* α-cristobalite SiO2(101) with 4.9 single silanols per nm², C atom (bonded to 3 H and Al; one of 2 alike) of intact adsorbed AlHMe2, coverage 0.61 per nm²: PBEsol ΔSCF on r²SCAN+rVV10 geometries (remark: not checked against measurements) core-level C 1s binding-energy shift (relative to C bonded to 3 H and Al in gaseous AlHMe2) -1.04 eV
* oxygen-vacancy–nitrogen complex near the amorphous SiO2/amorphous InGaZnO4 interface (model no. 2), a-InGaZnO4 side of interface 1, d = 0.5 Å: HISS (remark: one site in one model; includes a wider rearrangement of the stack; a lower structure may be missing; not checked against measurements) energy required to remove the N atom to a free neutral atom at fixed defect charge +2 0.74 eV, binding energy of N relative to a free N atom (positive if bound), Fermi level at the VBM of amorphous InGaZnO4 2.04 eV, binding energy of N relative to a free N atom (positive if bound), Fermi level at midgap of amorphous InGaZnO4 1.55 eV